Computed values

[r2SCAN meta-GGA] Cd3CuLa4 (space group P4/mmm, No. 123): largest atomic moment = 0.16 μB, magnetisation = 0.04 T, size of the spin polarisation at Fermi level = 7 %, lead of parallel spins over the best other order = 10 meV per magnetic atom
[HSE06 hybrid DFT] NdCsO2 (space group P63/mmc, No. 194) (remark: 4f levels left out): theoretical band gap = 4.24 eV
[DFT (PBE)] Be9Ti2La (space group R-3m, No. 166): net magnetic moment = 0.18 μB/atom
[HSE06+D3] SnZrSe3 (space group Pnma, No. 62): volume = 25.2 Å³/atom